* ordered Hf₀.₅Ti₀.₅O₂ [#115]: PBE0 computed energy band gap 4.71 eV [expt.: Hf0.5Ti0.5O2 (orthorhombic, Pbcn): optical gap 3.42 eV (film, annealed, indirect allowed transition, XPS Hf:Ti 0.38:0.62, optical absorption)]
* ordered Hf₀.₅Zr₀.₅SiO₄ [#82], -2% uniaxial strain along [001]: hybrid DFT (HSE06) computed energy band gap 6.22 eV